First-principles data

Ba4Si2Se7S [Pm]; r²SCAN; mean distance from Se to its nearest neighbour: 2.272 Å; mean distance from S to its nearest neighbour: 2.124 Å